According to r2SCAN+rVV10, the reaction SbH3(g) → SbH2* + H* (dissociative adsorption) at facing atoms of two dimer rows (bare Si and bare Si) on clean silicon (001) surface with the 2×1 reconstruction (computational cell spanning 2.36 nm^2) (remark: its k-points omit Γ, so the gap may be too wide) has a top of the slab's occupied states referenced to vacuum before the step of -5.35 eV and a position of the initial slab's lowest empty electronic state relative to E_vac of -4.77 eV.
At the r2SCAN+rVV10 level, the reaction N-SiH2I* + NH2 → N-SiH2(NH2)* + I (ligand's substitution by a radical; following N-H* + SiH2I2 → N-SiH2I* + HI; the grafted Si is bonded to one NH of the surface) on β-Si3N4(0001) slab with 6.0 NH2 and 6.0 NH surface sites per nm² (computational cell spanning 1.50 nm^2) shows a top of the slab's occupied states referenced to vacuum before the step of -4.80 eV, a position of the initial slab's lowest empty electronic state relative to E_vac of -0.94 eV, an energy of the slab's highest occupied state with respect to vacuum after reaction and desorption of any gaseous byproduct of -4.29 eV and a slab LUMO energy relative to vacuum after the reaction step (any gaseous product removed) of -0.53 eV.
According to r2SCAN+rVV10, the etch step (*O)2SiF2 + H2O(g) → (*O)SiF2(OH) + *OH (H2O breaking the Si-O back bond; once the site has reacted with 1 HF) on F-terminated α-cristobalite SiO2(101) (4.9 F nm⁻²) (lateral cell size: 1.63 nm²) has a highest occupied orbital energy of the initial slab on the absolute vacuum scale of -9.26 eV, a lowest unoccupied orbital energy of the initial slab on the absolute vacuum scale of -2.27 eV and a change Δp in the outward component of the cell's electric dipole moment from the starting surface to the activated complex of -0.04 e Å.